Calculated properties

rMS-RPBEl gives Ti₆Te₃Se (Amm2) (remark: doubtful: it includes the strain energy of another functional's geometry) an energy of mixing from Ti3Te2 and Ti3Se2 in the I4/mmm structure of 4.576 meV/atom.